Computed values

Compound	Symmetry	System	Theory	Theoretical band-gap energy [eV]	observed
hexagonal AgCu$_2$Sb	P$\bar{6}$m2, hexagonal	at the lattice parameters of InCu$_2$Sb	vdW-DF-cx	0.00	-
trigonal ordered Ga$_{0.75}$Al$_{0.25}$N	P3m1, trigonal	-	GW (G0W0 from PBE)	3.61	Ga0.75Al0.25N (alloy, amorphous): optical gap = 4.1 eV (film, from transmission cutoff near 300 nm, UV-visible transmission)